First-principles data

* cubic Be1 Cr2 S4 (Fd-3m, no. 227): r2SCAN energy above the convex hull 0.0 meV per atom, cohesive energy of the solid 4.33 eV atom⁻¹, theoretical density 3.53 g cm⁻³
* LaAuZn2Ge (I4mm): r2SCAN reflectivity for light of wavelength 450 nm 52 %, reflectivity for light of wavelength 550 nm 55 %, reflectivity for light of wavelength 633 nm 56 %, reflectivity for light of wavelength 650 nm 56 %